First-principles data

Task: estimate the MACE-MPA-0 (machine-learned potential) result for LiIr2CuO6 (space group R3).
Answer: ΔEf -0.99 eV atom⁻¹

Task: estimate the PET-OMat-S (machine-learned potential) result for Ca₂Pt₂Li (space group Immm).
Answer: ΔEf -0.84 eV atom⁻¹

Q: What does WC give for ZrPdAg (space group I4mm)?
A: The ΔEf is -0.50 eV atom⁻¹.

Task: estimate the DFT (PBEsol) result for LiMgPtSb (space group F4̄3m).
Answer: ΔEf -0.62 eV atom⁻¹

Task: estimate the r2SCAN meta-GGA result for Cu₃Bi (space group R3̄m).
Answer: ΔEf 0.18 eV atom⁻¹

Q: What does MACE-MPA-0 (machine-learned potential) give for Mo₄AlSn (space group I422)?
A: The ΔEf is 0.26 eV atom⁻¹.

Q: What does DFT-LDA give for NaGaS2 (space group I-42d)?
A: The ΔEf is -1.03 eV atom⁻¹.

Q: What does rVV10 give for BiIn5S2Te7 (space group Cm)?
A: The ΔEf is -0.29 eV atom⁻¹.